DFT results

## Rb3NaNp3S8 (R-3m)
r²SCAN+rVV10 results
nearest neighbours (Np–S): 2.68 Å
nearest neighbours (Na–S): 2.87 Å
nearest neighbours (Rb–S): 3.28 Å

## Cr2(PO4)(P2O7) (C2/c)
r²SCAN+U results
volume: 11.9 Å³/atom

## Na3LaTi2Nb2O12 (C2)
DFT (r2SCAN) results
mean electron mass: 0.76 m_e

## AcFeTh2N5 (I4/mcm)
DFT (r2SCAN) results
electrons per atom (filled shells, Fe 3d): 6.0
band centre from the Fermi level (filled shells, Fe 3d): -4.37 eV
electrons per atom (filled shells, Ac 6d): 1.3
band centre from the Fermi level (filled shells, Ac 6d): -3.21 eV
electrons per atom (filled shells, Ac 5f): 0.4
band centre from the Fermi level (filled shells, Ac 5f): -2.68 eV

## Zr2Te (Pnma)
DFT (r2SCAN) results
mean Bader charge (Zr): 0.78 e
mean Bader charge (Te): -1.57 e

## La2In (Cmcm)
DFT (r2SCAN) results
reflectance (450 nm): 62 %
reflectance (550 nm): 64 %
reflectance (633 nm): 64 %
reflectance (650 nm): 63 %

## α-CoSO4
r²SCAN+U results
mean Bader basin volume (Co): 9.3 Å³
mean Bader basin volume (S): 3.5 Å³
mean Bader basin volume (O): 13.6 Å³

## SrNiF6 (R-3m)
r²SCAN+U results
mean Bader charge (Sr): 1.78 e
mean Bader charge (Ni): 1.89 e
mean Bader charge (F): -0.61 e

## Ba6RhP2Br3 (C2/m)
r²SCAN+rVV10 results
mean Bader basin volume (Ba): 29.6 Å³
mean Bader basin volume (Rh): 38.6 Å³
mean Bader basin volume (P): 42.1 Å³
mean Bader basin volume (Br): 43.2 Å³

## Li2CdSn (F-43m)
hybrid DFT (HSE06) results
computed band gap with spin-orbit coupling: 0.00 eV

## BaInSn (P3m1)
DFT (r2SCAN) results
states at the Fermi level per eV per atom of its element (Ba 5d): 0.55
states at the Fermi level per eV per atom of its element (In 5s): 0.044
states at the Fermi level per eV per atom of its element (In 5p): 0.30
states at the Fermi level per eV per atom of its element (Sn 5s): 0.014
states at the Fermi level per eV per atom of its element (Sn 5p): 0.29

## LiCuHfSeS2 (Cmcm)
DFT (r2SCAN) results
mean electron mass: 0.61 m_e

## Mg6Se5S (C2/m)
DFT (r2SCAN) results
hole mass (at 4° from the normal to the bc plane): 0.68 m_e
hole mass (along b): 0.95 m_e
hole mass (at 4° from c): 1.2 m_e

## Cs3Ag2InF9 (P-3m1)
DFT (r2SCAN) results
mean spins with what they induce (Ag): 0.50 μB

## SnSiP3 (Pnma)
DFT (r2SCAN) results
unscreened plasma energy of free electrons: 3.09 eV
least unscreened plasma energy over polarisations: 2.60 eV
lowest plasmon: 17.66 eV
sunlight absorbed by an opaque piece: 57 %
daylight through a 10 nm film: 32 %
width of hyperbolic range: 0.00 eV

## CuCrHfSe4 (Imma)
DFT (r2SCAN) results
bulk modulus: 77 GPa